Crystal, Case, Theory, Remark, Result
in-plane Pd diffusion along the coincidence interface between Cu(111) and Si-terminated 3C-SiC(111), "13:9 heterointerface supercell, azimuthal angle 13.9°, misfit strain of -1.4% and -1.4% accommodated in SiC", GGA-PBEsol, the same calculation in r2SCAN missed its lab check; an idealized interface, "Q along [-101] (formation + migration) 1.96 eV; Q along [1-21] (formation + migration) 1.96 eV; activation energy in the easiest direction minus the bulk value -0.25 eV; E_a,gb(min) − E_a,bulk + ΔE_seg -0.50 eV"
SiH(CH3)3 on acac-precovered Ru(0001) (2.5 acac/nm²), "1.59 nm² cell, acac: acetylacetonate", RPBE//rev-vdW-DF2, the same calculation in rev-vdW-DF2 missed its lab check on clean surfaces, adsorption energy (negative values indicate binding) 0.08 eV
polar orthorhombic (Pca21) ZrO2 with Sr on 6.25% of the cation sites and compensating vacancies on 3.12% of the O sites, "(001) film at -2% biaxial strain, one quasi-random Zr30Sr2O62 cell, lowest unconstrained path found for polarization reversal in 32 formula units", r²SCAN+rVV10, not checked against measurements; the path passes a structure below both polar states, ferroelectric switching energy barrier 10.2 meV per formula unit
bond scission step RhF4* → RhF3* + F* on the Al/Rh-terminated (110) facet of RhAl at an initial coverage of 7.9 C* per nm², supercell area of 1.01 nm², harmonic transition-state theory on RPBE//rev-vdW-DF2, "the surface itself rearranges; a bond is so stretched that an adsorbate may be little more than its pieces; the layer rearranges into a lower form than its reference; an adsorbed state may be short-lived; the layer rearranges into a higher form than its reference, and a lower one may exist; the layer has a lower arrangement that the search missed; counts from the reactant's rearranged layer; may include a further rebuilding of the surface; the layer is metastable; no saddle was found on the path; further bonds break past the saddle", "log10 k_b (s⁻¹ per site, unit coverages) at 300 °C -7.9"
"Si0.5Ge0.5(100)-(2×1), with one F on each dimer atom", "etch step F2(g) → F (on a further Si) + F (on the site's own Si), with the surface's Ge-Si and Si-Ge parted (the first reaction of F2 near the Si-Si back bond of (*Ge)(*Si)SiF2; once the site has reacted with 1 F2), at a site with one Si that starts bonded to F at 1.59, F at 1.59, Si at 2.34 and Ge at 2.38 Å, 1.22 nm² cell", HSE06-D3(BJ)//r²SCAN+rVV10, "its k-points omit Γ, so the gap may be too wide; one random arrangement of the alloy; the saddle may be that of another motion", "calculated thin-slab energy gap at the reaction saddle point, taking surface states into account 1.74 eV"
a shorted capacitor of polar (Pca21) ZrO2 (001) between Ti-ended TiN(111) electrodes, "8 cation planes thick, rock-salt TiN strained to fit the film, abrupt single-domain model, polarization counted from cubic fluorite, with 1/2 O removed and 1/2 N added for each outermost cation at its top interface, polarized away from the top interface", LDA on r²SCAN+rVV10 geometries, "not checked against measurements; a band edge is near the Fermi level in r2SCAN+rVV10, so carriers may spill into the film", normal component of the electric field within the film (negative if directed against the polarisation) -3.2 MV/cm
thermal ALD of Rh on Rh(211) using Rh(EtCp)(COD) followed by N2H4, "doses: 10 Pa for 2 s then 100 Pa for 10 s, with 5 s purges, cod: 1,5-cyclooctadiene", a mean-field microkinetic model on optB88-vdW//rev-vdW-DF2 (worse than guessing on published processes), "this model missed its lab check; every site acts as a step edge in the model; the precursor already loosens a ligand as it lands; the model has no sink for the precursor's carbon, so any that stays limits growth; self-limited growth, with solid C favoured", net number of Rh atoms deposited per unit area per cycle at 300 °C 0.42 atoms/nm²
Si-Cl bond cleavage in Si(SiH3)3-Cl (cluster model of halogen-etched Si) by aqueous HF2⁻, "no added explicit waters, c(etchant) = 1 mol dm⁻³, via an associative pathway", ωB97M-V/C-PCM//B3LYP-D4, "this method missed its lab check; rough, as its top isn't a saddle; with so few waters the barrier may be far off", "Gibbs energy of activation at 25 °C taken as the largest increase from the reactants or any preceding minimum 25.5 kJ/mol; log10 k (Eyring, per bond, k in s⁻¹, 25 °C, 1 M etchant) 8.3"